Calculated properties

With RPBE, we obtain for a (001)-oriented WGe₂ surface (No. 139) (remark: on (001), C next to Ge and W, O to Ge) a RPBE energy barrier for dissociative chemisorption of CO(g) of 0.86 eV, a RPBE activation energy for CO* dissociation of 1.36 eV, a DFT-RPBE transition state energy for dissociative chemisorption of CO of 0.86 eV and a final-state energy EFS for CO dissociation (adjacent fragments, RPBE) of 0.28 eV.